formula	space group	theory	interband ε2 at 3 eV	interband ε2 at 5 eV
La2Ir2Ge2C	C2/m	r2SCAN	12	9.7
rhombohedral B2CaPt7Sr2	R-3m, rhombohedral	r2SCAN	10	5.6